First-principles data

Formula  Space group  Method  Refractive index for 589 nm light polarised normal to the c axis  RI at 589 nm (along c)
ThInCsCl₆  No. 163  r2SCAN+rVV10 shifted to the HSE06 gap  1.76  1.70